Task: estimate the r²SCAN+D3(BJ) result for WNb<sub>3</sub>Se<sub>7</sub>Te in No. 156 (+1.5% biaxial strain in the (0001) plane, other dimensions held).
Answer: energy relative to the unstrained cell 5.634 meV/atom and mean in-plane stress, positive in tension 2.837 GPa

Task: estimate the PBE result for L11 PtCo (remark: not the ground state).
Answer: density 15.54 g/cm³, mean distance to the nearest neighbour 2.649 Å, lattice constant a 2.707 Å, lattice constant c 12.83 Å and mean distance from the Pt site to its 12 nearest neighbours 2.678 Å
In the lab, PtCo (P4/mmm) shows a density of 15.5 g/cm³.

Q: What does PBE give for Hf2SrBaO6 in P4/mmm, tetragonal ((001) plane strained biaxially by +1.6%)?
A: The computed band gap is 3.53 eV.

Q: What does PBEsol give for Na<sub>2</sub>MgHg in No. 194?
A: The density of states within about 0.2 eV of the Fermi level is 0.486 states/eV per atom.

Q: What does PBEsol give for Zr<sub>2</sub>P in No. 189?
A: The density is 6.534 g/cm³, the mean distance to the nearest neighbour is 2.700 Å, the lattice constant a is 7.095 Å, the lattice constant c is 3.732 Å and the mean distance from the Zr site to its first shell of neighbours is 2.901 Å.

Q: What does HSE06@PBE give for ferroelectric LiNbO<sub>3</sub> in No. 161 (-1% uniaxial strain along [11-20])?
A: The computed smallest direct gap is 5.467 eV.
Experimentally, unstrained LiNbO3 (R3c) has a smallest direct gap of 3.9 eV (single crystal, 298 K, direct transition).

Task: estimate the PBEsol result for InGaAs<sub>2</sub> in No. 166.
Answer: volume 20.6 Å³/atom

Q: What does r2SCAN give for BaTi<sub>2</sub>Mn<sub>2</sub>O<sub>9</sub> in No. 59?
A: The largest spin moment on one atom is 2.890 μB.

Task: estimate the LDA result for WMoO4 in Cm (at 2 GPa) (remark: doubtful).
Answer: electron effective mass 0.64 m_e

Q: What does PBEsol give for SrGa<sub>2</sub>As<sub>2</sub> in No. 14 (-3% biaxial strain in the (001) plane)?
A: The lattice constant a is 7.024 Å, the lattice constant b is 9.428 Å, the lattice constant c is 7.587 Å, the density is 5.497 g/cm³, the mean distance to the nearest neighbour is 2.600 Å and the shortest distance from Sr to its first shell of neighbours is 3.101 Å.
When unstrained SrGa2As2 (monoclinic, P2/m) is measured, the density is 5.175 g/cm³ (200 K, X-ray density).

Task: estimate the r2SCAN result for GeSi11 in C222.
Answer: volume 15.5 Å³/atom

Q: What does HSE06 give for a nanosheet of ScGe<sub>2</sub>SbS<sub>5</sub> (-1% biaxial strain in its plane) (remark: doubtful)?
A: The ionization potential is 6.51 eV.

Task: estimate the LDA result for K<sub>3</sub>Bi in No. 194.
Answer: density 3.298 g/cm³, mean distance to the nearest neighbour 3.490 Å, lattice constant a 5.982 Å, lattice constant c 10.60 Å and mean distance from the Bi site to its 5 nearest neighbours 3.483 Å
Measurements on it find a density of 2.98 g/cm³ (hexagonal, calculated (X-ray) density) and a = 6.19 Å (Na3As type).

Q: What does PBE give for tetragonal BaFe<sub>2</sub>As<sub>2</sub> (+3% uniaxial strain along [110]) (remark: doubtful)?
A: The mean transverse strain is -0.873 %.

Q: What does PBE give for PbSiGe<sub>2</sub> in No. 156?
A: The density of states within about 0.2 eV of the Fermi level is 0.144 states/eV per atom.

Task: estimate the LDA result for Ge2VSbS5 in P3m1 (remark: doubtful: it includes the strain energy of another functional's geometry).
Answer: formation energy -0.41 eV/atom